Simulation summary

WHf3Se8 (space group Pmm2), S substituting for Se (site 2 of 4), 1 in 16 / PBE+D3(BJ) / density of states within about 0.4 eV of the Fermi level 0.418 states/eV per atom
PtCoO2 (space group R-3m) / LDA+U / density of states within about 0.4 eV of the Fermi level 0.144 states/eV per atom
WMoP2I2 (space group Pmc21) / rev-vdW-DF2 / density of states within about 0.4 eV of the Fermi level 0.612 states/eV per atom
PtZnGa2Al2 (space group R3m), Cd_{Al} defect (4-fold site), 25% Cd doping / PBEsol / density of states within about 0.4 eV of the Fermi level 0.343 states/eV per atom
PbSiGe2 (space group R3m) / WC / density of states within about 0.4 eV of the Fermi level 0.186 states/eV per atom
RuNbO4 (space group Cmmm), V_{Ru}^× defect, calculated in a cell of 24 atoms / PBEsol / density of states within about 0.4 eV of the Fermi level 0.573 states/eV per atom
Hf2ZrTiN4 (space group P2/m) / PBE / density of states within about 0.4 eV of the Fermi level 0.374 states/eV per atom
Ni2CuAl3 (space group Cmmm), Ni_{Cu}^× defect, calculated in a cell of 24 atoms / PBEsol / density of states within about 0.4 eV of the Fermi level 0.332 states/eV per atom
TaVN2 (space group P3), Ta_{V}^× defect (site 1 of 3), calculated in a cell of 36 atoms / r2SCAN (remark: doubtful) / density of states within about 0.4 eV of the Fermi level 0.253 states/eV per atom
HfZr5N6 (space group P-1), Pb_{Zr} defect (site 2 of 3), 1 out of 10 / PBEsol / density of states within about 0.4 eV of the Fermi level 0.301 states/eV per atom
In2MnFeO6 (space group P-6m2), neutral In vacancy, 30-atom cell / PBEsol / density of states within about 0.4 eV of the Fermi level 0.257 states/eV per atom / spin polarisation near the Fermi level -4.00 % / net spin moment of the cell 21.18 μB / largest spin moment on one atom 3.278 μB
TiP-type hafnium phosphide, C_{P} defect (site 2 of 2), 1 out of 16 / PBEsol / density of states within about 0.4 eV of the Fermi level 0.254 states/eV per atom